Calculations on Pb₂Sn₂Zn₂Ba₃ (space group Cm, no. 8) with hybrid DFT (HSE06) yield a DOS within ~0.2 eV of E_F of 0.153 states/eV per atom.